Simulation summary

[GGA-PBE] CaHfB₂O₆ (R-3, rhombohedral): density = 4.83 g/cm³, energy above competing phases = -6 meV/atom, cohesive energy = 6.91 eV/atom
[r2SCAN+rVV10] NpCl₄ (I4₁/amd, tetragonal): density = 4.92 g/cm³, energy above competing phases = -67 meV/atom, cohesive energy = 4.21 eV/atom [observed: density 4.92 g/cm³]
[r2SCAN meta-GGA] TcAl2 (P6422): density = 5.90 g/cm³, energy above competing phases = 39 meV/atom, cohesive energy = 4.96 eV/atom, states at Fermi level = 0.62 per eV per atom
[GGA-PBE] Ta₂Hf₃Si₃ (P6₃/mcm, hexagonal): density = 11.62 g/cm³, energy above competing phases = -18 meV/atom, cohesive energy = 6.88 eV/atom, states at Fermi level = 0.58 per eV per atom
[r2SCAN meta-GGA] Sn₂NaCs (P2₁/c, monoclinic), spin-restricted: density = 4.13 g/cm³, cohesive energy = 2.43 eV/atom
[r2SCAN meta-GGA] Al₂NiGeO₆ (R3, rhombohedral): density = 5.19 g/cm³, energy above competing phases = 32 meV/atom, cohesive energy = 5.70 eV/atom
[r2SCAN meta-GGA] cuprite-type Ag₂O: density = 7.15 g/cm³, energy above competing phases = -10 meV/atom, cohesive energy = 3.01 eV/atom [observed: density 7.14 g/cm³ (cubic, 289.65 K), cohesive energy 849.32 kJ/mol (298 K)]
[r2SCAN meta-GGA] Cu₁₅Mg₂Ca₂ (R-3m, rhombohedral): density = 6.67 g/cm³, energy above competing phases = 40 meV/atom, cohesive energy = 3.55 eV/atom, states at Fermi level = 0.36 per eV per atom
[r2SCAN+rVV10] SnTi₂S₅ (P2₁/m, monoclinic): density = 3.51 g/cm³, energy above competing phases = 37 meV/atom, cohesive energy = 4.81 eV/atom
[r2SCAN meta-GGA] Zr₃Li₃N₅ (R3m, rhombohedral): density = 4.82 g/cm³, energy above competing phases = 7 meV/atom
[r2SCAN+rVV10] Mo₃TeS₃ (R-3, rhombohedral): density = 6.20 g/cm³, energy above competing phases = 35 meV/atom, cohesive energy = 4.92 eV/atom, states at Fermi level = 0.58 per eV per atom
[r2SCAN meta-GGA] PaTlF₆ (R-3, rhombohedral): density = 6.62 g/cm³, energy above competing phases = 11 meV/atom, cohesive energy = 5.26 eV/atom
[r2SCAN+U] Co₂Ni₂O₅ (C2/m, monoclinic): density = 5.91 g/cm³, energy above competing phases = 102 meV/atom
[r2SCAN meta-GGA] Sc₃AsS₃ (Pc, monoclinic): density = 3.41 g/cm³, energy above competing phases = 36 meV/atom, cohesive energy = 5.39 eV/atom
[r2SCAN+U] CrMnO₄ (P-1, triclinic): density = 5.04 g/cm³, energy above competing phases = 17 meV/atom, states at Fermi level = 0.05 per eV per atom
[r2SCAN meta-GGA] IrSc₂O₆ (P4₂/mnm, tetragonal): density = 5.98 g/cm³, energy above competing phases = 47 meV/atom, cohesive energy = 6.00 eV/atom
[r2SCAN meta-GGA] SnCaLi (P-6m2, hexagonal): density = 3.67 g/cm³, energy above competing phases = -4 meV/atom, cohesive energy = 2.95 eV/atom, states at Fermi level = 0.34 per eV per atom
[GGA-PBE] WTa₂B₂ (Cmmm, orthorhombic): density = 15.26 g/cm³, energy above competing phases = 31 meV/atom, cohesive energy = 8.08 eV/atom, states at Fermi level = 0.25 per eV per atom
[r2SCAN meta-GGA] Pb₃Cs₄P₄S₁₅ (P1, triclinic): density = 3.75 g/cm³, cohesive energy = 3.46 eV/atom
[GGA-PBE] Pd₂Ir₃Th₃ (Cmcm, orthorhombic): density = 14.50 g/cm³, energy above competing phases = 8 meV/atom, cohesive energy = 6.96 eV/atom, states at Fermi level = 0.43 per eV per atom
[GGA-PBE] Sr2CuTaO6 (R-3): density = 6.80 g/cm³, cohesive energy = 5.71 eV/atom
[r2SCAN meta-GGA] CoTaB (Pnma, orthorhombic): density = 12.90 g/cm³, energy above competing phases = 41 meV/atom, cohesive energy = 6.86 eV/atom, states at Fermi level = 0.64 per eV per atom
[r2SCAN+U] LiMgCrF6 (P42nm): density = 3.44 g/cm³, energy above competing phases = -20 meV/atom
[r2SCAN+U+rVV10] MnCsI₃ (P6₃/mmc, hexagonal): density = 4.77 g/cm³, energy above competing phases = -18 meV/atom
[r2SCAN meta-GGA] Sn₂NbLa₃Sb₃ (P6₃/mcm, hexagonal): density = 7.35 g/cm³, energy above competing phases = 169 meV/atom, cohesive energy = 4.49 eV/atom, states at Fermi level = 0.44 per eV per atom
[GGA-PBE] Sn₃Pd₂Sm₃ (Cmcm, orthorhombic): density = 8.53 g/cm³, states at Fermi level = 0.42 per eV per atom
[r2SCAN meta-GGA] RhRb₄O₅ (I4, tetragonal): density = 4.41 g/cm³, cohesive energy = 3.47 eV/atom
[r2SCAN meta-GGA] Ta₂CeCsO₇ (P4/mmm, tetragonal): density = 7.20 g/cm³, energy above competing phases = 10 meV/atom, cohesive energy = 6.86 eV/atom
[r2SCAN+U+rVV10] Ti₂MnCl₆ (P-3m1, trigonal): density = 2.93 g/cm³, energy above competing phases = 0 meV/atom
[r2SCAN meta-GGA] Cr₃Cs₂S₄ (Cm, monoclinic): density = 3.71 g/cm³, energy above competing phases = -26 meV/atom, cohesive energy = 3.74 eV/atom
[r2SCAN meta-GGA] Mg2HfZrN4 (Imma): density = 6.84 g/cm³, energy above competing phases = 17 meV/atom, cohesive energy = 5.96 eV/atom
[r2SCAN meta-GGA] NbNaSe₂ (P6₃/mmc, hexagonal): density = 5.56 g/cm³, cohesive energy = 4.34 eV/atom